DFT results

| compound | symmetry | case | method | remark | result |
|---|---|---|---|---|---|
| Zr₄AsN₂S | No. 187 | Nᵢ⁰ defect, cell size N_atoms = 32 | HSE | - | density of states N(E) averaged over approximately EF ± 0.4 eV 0.333 states/eV per atom |
| Ag₂Al₃ | No. 12 | - | r²SCAN | - | density of states N(E) averaged over approximately EF ± 0.4 eV 0.313 states/eV per atom |
| Zr4GeSi | P4/mcc | neutral Kr interstitial, 24-atom cell | WC | - | density of states N(E) averaged over approximately EF ± 0.4 eV 0.562 states/eV per atom |
| rutile VO₂ | No. 136 | Si_O defect, 6.25% Si doping | GGA-PBEsol | doubtful: the cell's symmetry or starting geometry may have kept it from a lower structure | density of states N(E) averaged over approximately EF ± 0.4 eV 0.585 states/eV per atom; spin polarisation in the vicinity of the Fermi level 20.76 %; total magnetic moment per cell 2.657 μ_B; largest local spin magnetic moment μ_spin 0.832 μ_B |
| D1a WNi₄ | - | - | GGA-PBEsol | - | density of states N(E) averaged over approximately EF ± 0.4 eV 0.998 states/eV per atom |
| ScAl2 | Cmmm | neutral Al vacancy, 72-atom cell | r²SCAN | - | density of states N(E) averaged over approximately EF ± 0.4 eV 0.395 states/eV per atom |
| Sc₂VFeO₆ | No. 14 | - | GAM | - | density of states N(E) averaged over approximately EF ± 0.4 eV 0.734 states/eV per atom; spin polarisation in the vicinity of the Fermi level 3.49 %; largest local spin magnetic moment μ_spin 3.816 μ_B |
| La₂PdZnAs₂O₂ | No. 115 | Vac_O⁰ defect (site 2 of 2), cell size N_atoms = 32 | r2SCAN+SOC | - | density of states N(E) averaged over approximately EF ± 0.4 eV 0.367 states/eV per atom |
| Ni3Sn-type Ni₃In | - | Sb_In defect, 1 out of 6 | HSE03 | - | density of states N(E) averaged over approximately EF ± 0.4 eV 0.386 states/eV per atom; spin polarisation in the vicinity of the Fermi level -32.50 %; largest local spin magnetic moment μ_spin 0.614 μ_B |
| Sr2Au2Sn | C2/m | - | LDA | - | density of states N(E) averaged over approximately EF ± 0.4 eV 0.339 states/eV per atom |
| La₅SnGe₂ | No. 69 | Vac_Ge⁰ defect, cell size N_atoms = 32 | GGA-PBEsol | doubtful: this method may have relaxed the cell to another structure than the given one | density of states N(E) averaged over approximately EF ± 0.4 eV 1.226 states/eV per atom |
| Ta₅Nb₆Pd | No. 71 | Vac_Nb⁰ defect (next to 1 Pd and 7 Ta), cell size N_atoms = 24 | r2SCAN+D3(BJ) | - | density of states N(E) averaged over approximately EF ± 0.4 eV 1.036 states/eV per atom |
| LiO2 | Pa-3 | - | GGA-PBEsol | - | density of states N(E) averaged over approximately EF ± 0.4 eV 1.200 states/eV per atom |
| Sc5Co4Ni | P4/mmm | Fe substituting for Co (site 1 of 2), 1 in 16 | r²SCAN | - | density of states N(E) averaged over approximately EF ± 0.4 eV 0.499 states/eV per atom; spin polarisation in the vicinity of the Fermi level -2.54 %; total magnetic moment per cell 6.036 μ_B; largest local spin magnetic moment μ_spin 2.152 μ_B |
| Ba2Pd3AuSn4 | P-4m2 | neutral Au-on-Pd antisite (4-fold site), 30-atom cell | r2SCAN+D3(BJ) | - | density of states N(E) averaged over approximately EF ± 0.4 eV 0.482 states/eV per atom |
| theta-TaN | No. 187 | - | HSE12 | - | density of states N(E) averaged over approximately EF ± 0.4 eV 0.021 states/eV per atom |